First-principles data

Task: estimate the PBEsol result for Bi_V in VHfO4 (#12) (1 out of 6) (remark: doubtful).
Answer: calculated widest band gap in the vicinity of the Fermi level 0.943 eV